Simulation summary

Formula  Symmetry  Case  Method  Remark  Result
single Ag interstitial in borosilicate glass containing four B per 15 Si atoms  -  mean over cells' lowest sites  HSE06 on r2SCAN geometries  not checked against measurements; the glass is a bond-switching model  E(+1/0) - E$_{VBM}$ 4.71 eV; E(0/-1) - E$_{VBM}$ 6.22 eV
free-standing 2H-WSe$_2$ ML with Co at one W site and an H atom adsorbed beside it  -  -  dielectric-dependent range-separated hybrid r2SCAN  such values missed their lab check  E(+1/0) - E$_{VBM}$ 0.55 eV; E$_{CBM}$ - E(+1/0) 2.03 eV; vacuum-referenced (+1/0) charge transition level -5.22 eV; E(0/-1) - E$_{VBM}$ 1.59 eV; E$_{CBM}$ - E(0/-1) 0.99 eV; vacuum-referenced (0/-1) charge transition level -4.18 eV
rhombohedral LaAlO3  R-3c  Mn on Al's site, in its lowest form at each charge  HSE  not checked against measurements  E(0/-1) - E$_{VBM}$ 3.58 eV
wurtzite ZnO  P63mc  In on Zn's site next to a vacancy of O, net spin 0 μB at charge +3 and 1 μB at charge +2, in a metastable form at charge +2  DD-r2SCAN  one charge is never the lowest (negative U); the pair isn't bound at some charges  E(+3/+2) - E$_{VBM}$ 1.42 eV; E$_{CBM}$ - E(+3/+2) 1.93 eV
α-Al$_2$O$_3$  R-3c, rhombohedral  C–vacancy defect pair (C$_{Al}$–V$_{O}$), net spin 1 μB at charge -2 and 0 μB at charge -3, in a metastable form at charge -2  HISS  it has rearranged away from the named sites; the same atoms are lower as another defect; one charge is never the lowest (negative U); a lower electronic state was found; this method missed its lab check  E(-2/-3) - E$_{VBM}$ 3.35 eV; E$_{CBM}$ - E(-2/-3) 6.09 eV
extra Ir atom in OSG (SiCOH) in which one quarter of the bridges are CH$_2$  -  mean over cells' lowest sites  r2SCAN+rVV10 on r2SCAN geometries  not checked against measurements; the glass is a bond-switching model; an electronic state is unsure; inside a band  E(+3/+2) - E$_{VBM}$ -0.96 eV; E(+2/+1) - E$_{VBM}$ -0.79 eV
stibnite Sb2S3  Pnma  H on S's site, on the 4c site with 3 Sb neighbours at a mean 2.75 Å  HSE  this method missed its lab check  E(+1/-1) - E$_{VBM}$ 1.34 eV; E$_{CBM}$ - E(+1/-1) 0.49 eV
wurtzite AlN  P63mc  Na on Al's site  DD-RSH-CAM  -  E(+1/0) - E$_{VBM}$ 1.58 eV; E$_{CBM}$ - E(+1/0) 4.82 eV; E(0/-1) - E$_{VBM}$ 2.05 eV; E$_{CBM}$ - E(0/-1) 4.35 eV
MgZnSe2  P-4m2  interstitial Mo, an ordered alloy  G0W0@r2SCAN + r2SCAN+rVV10 relaxation energies  a lower state may be missing; less sure for a partly filled d or f shell; the host's gap may be too narrow; not converged with the cell's size; not checked against measurements  E(+1/0) - E$_{VBM}$ 2.88 eV
HfO$_4$Zr  Cmmm, orthorhombic  Ar interstitial (Ar$_{i}$)  r2SCAN with HSE06 band edges  the carriers may be the host's own; a lower state may be missing; the guest may have taken a host atom's site; the host's gap may be too narrow; the carriers probably lie mostly on the host's atoms  E(+2/0) - E$_{VBM}$ 1.66 eV; E$_{CBM}$ - E(+2/0) 3.64 eV
wurtzite GaN  P6$_3$mc, hexagonal  Ca–Cd defect pair (Ca$_{Ga}$–Cd$_{Ga}$), net spin 1 μB at charge +1 and 0 μB at charge 0  DD-r2SCAN  the spin is unsure; may be a broken-symmetry spin state  E(+1/0) - E$_{VBM}$ 0.26 eV; E$_{CBM}$ - E(+1/0) 3.43 eV
In3AlAs4  P-43m  Pd on In's site, an ordered alloy  HSE  spin-orbit coupling matters here, and is left out; less sure for a partly filled d or f shell  E(0/-1) - E$_{VBM}$ 0.52 eV; E$_{CBM}$ - E(0/-1) 0.52 eV
interstitial Ta solute atom in hydrogenated amorphous silicon carbonitride SiCN:H (39% H)  -  mean over cells' lowest sites  r²SCAN  not checked against measurements; the glass is a bond-switching model  E(+2/+1) - E$_{VBM}$ 0.11 eV; E(+1/0) - E$_{VBM}$ 1.96 eV
cubic Sc2O3  Ia-3  Rh on Sc's site, on the 8a site with 6 O neighbours at a mean 2.12 Å  r2SCAN with HSE06 band edges  less sure for a partly filled d or f shell; the host's gap may be too narrow  E(-1/-2) - E$_{VBM}$ 4.36 eV; E$_{CBM}$ - E(-1/-2) 1.34 eV
CaF2  Fm-3m  vacancy of Ca next to interstitial F, in its lowest form at each charge  r²SCAN  not checked against measurements  E(-1/-2) - E$_{VBM}$ 1.22 eV; shift per unit pressure of the (-1/-2) defect level measured from the valence band edge, E$_T$ − E$_V$ 41 meV/GPa; pressure derivative of the (-1/-2) level depth below the conduction-band minimum 26 meV/GPa
HfSiO4  I41/amd  Al on Si's site next to Ti on Hf's site, in its lowest form at each charge  DD-r2SCAN  not checked against measurements  E(+1/0) - E$_{VBM}$ 1.00 eV; shift per unit pressure of the (+1/0) defect level measured from the valence band edge, E$_T$ − E$_V$ -3 meV/GPa; pressure derivative of the (+1/0) level depth below the conduction-band minimum 27 meV/GPa
CdMg$_3$Te$_4$  P-43m, cubic  Si substitutional on Te (Si$_{Te}$), an ordered alloy  DD-RSH-CAM  spin-orbit coupling matters here, and is left out  E(+4/+2) - E$_{VBM}$ 0.60 eV; E$_{CBM}$ - E(+4/+2) 2.76 eV; E(+2/0) - E$_{VBM}$ 1.16 eV; E$_{CBM}$ - E(+2/0) 2.20 eV; E(0/-1) - E$_{VBM}$ 1.72 eV; E$_{CBM}$ - E(0/-1) 1.64 eV
monoclinic O$_2$Zr  -  Nb–Y defect pair (Nb$_{Zr}$–Y$_{Zr}$), in its lowest form at each charge  HSE  not checked against measurements  E(+1/0) - E$_{VBM}$ 0.36 eV; shift per unit pressure of the (+1/0) defect level measured from the valence band edge, E$_T$ − E$_V$ -4 meV/GPa; pressure derivative of the (+1/0) level depth below the conduction-band minimum 0 meV/GPa
zinc-blende GeSi  -  Na substitutional on Ge (Na$_{Ge}$)  r2SCAN with HSE06 band edges  -  E(+1/0) - E$_{VBM}$ 0.27 eV; E$_{CBM}$ - E(+1/0) 0.82 eV
diamond-cubic Ge  -  N–Si defect pair (N$_{Ge}$–Si$_{Ge}$), in its lowest form at each charge  HSE  -  E(+1/0) - E$_{VBM}$ 0.04 eV; shift per unit pressure of the (+1/0) defect level measured from the valence band edge, E$_T$ − E$_V$ 41 meV/GPa; pressure derivative of the (+1/0) level depth below the conduction-band minimum 10 meV/GPa
Al$_3$N$_4$Y  Cm, monoclinic  Rh substitutional on Y (Rh$_{Y}$), an ordered alloy  DD-RSH-CAM  less sure for a partly filled d or f shell; a charge may not be stable; the carriers may be the host's own  E(+4/+2) - E$_{VBM}$ 0.10 eV; E$_{CBM}$ - E(+4/+2) 4.15 eV
MgO  Fm-3m  Na on Mg's site next to Na on Mg's site, in its lowest form at each charge  DD-r2SCAN  not checked against measurements  E(0/-1) - E$_{VBM}$ 1.58 eV; shift per unit pressure of the (0/-1) defect level measured from the valence band edge, E$_T$ − E$_V$ -2 meV/GPa; pressure derivative of the (0/-1) level depth below the conduction-band minimum 67 meV/GPa
3R-MoS$_2$  -  Er substitutional on Mo (Er$_{Mo}$)  HSE  the carriers may be the host's own; not checked against measurements; 4f levels left out  E(-1/-2) - E$_{VBM}$ 0.64 eV; E$_{CBM}$ - E(-1/-2) 0.66 eV
α-quartz SiO2  P3221  P on Si's site next to a vacancy of Si, net spin 1 μB at charge 0 and 0 μB at charge -1, in a metastable form at charge -1  r²SCAN  this method missed its lab check  E(0/-1) - E$_{VBM}$ 2.16 eV; E$_{CBM}$ - E(0/-1) 4.45 eV